Q: What does r2SCAN+rVV10 give for Cs₃BiSc₂Te₆ in No. 12?
A: The average Bader volume of Cs is 39.3 Å^3, the average Bader volume of Bi is 26.4 Å^3, the average Bader volume of Sc is 12.3 Å^3 and the average Bader volume of Te is 46.2 Å^3.

Task: estimate the r²SCAN result for DyMoC2 in Pnma.
Answer: worst-axis ρ_0λ 26.8 ×10⁻¹⁶ Ω m²

Task: estimate the r²SCAN result for Sc₄Hf₃NbN₈ in No. 166.
Answer: n(N 2p) per atom summed over filled states 4.2 and nitrogen 2p band centre (filled states only, Fermi level at zero) -5.01 eV

Task: estimate the r²SCAN result for Nb₅Mo in No. 123.
Answer: B_0 188 GPa